Computed values

We ran HSE06 at r2SCAN's lattice on the N–Bi complex (N(i)–Bi(Si)) in Si (charge +2, Cs symmetry, local vibrational mode: the 3rd highest of 3, mostly of atoms other than the defect's N) and found that its harmonic wavenumber (64-site cell, one k-point) is 549 cm-1.